With r2SCAN+rVV10, we obtain for a surface Ti atom (bonded to H and 5 O; 1.0 Å below the adsorbate-free surface's top heavy atom) beside the adsorbed product of the step H2 → H* + H* (H2 dissociates at a bond to H) on pristine rutile TiO2(110) (0.87 nm⁻² coverage) (remark: the product may have lower forms) an interatomic distance between bonded Ti and H atoms of 1.71 angstrom, a shortest Ti-O bond distance of 1.94 angstrom and a longest Ti–O bond length of 2.22 angstrom.